DFT results

1. Ba3TeSe2 in No. 71: r2SCAN mean static permittivity 12.2, mean polar phonon 20 meV, mean phonon 11 meV
2. B4C in Cm: r2SCAN mean static permittivity 7.8, mean polar phonon 90 meV, mean phonon 93 meV [measured: B4C (rhombohedral, R-3m): static permittivity 10]
3. CuInTeS in Cc: r2SCAN mean static permittivity 13.5, mean polar phonon 27 meV, mean phonon 19 meV
4. Lu4Hf3O12 in P-1: r2SCAN mean static permittivity 18.5, mean polar phonon 69 meV, mean phonon 41 meV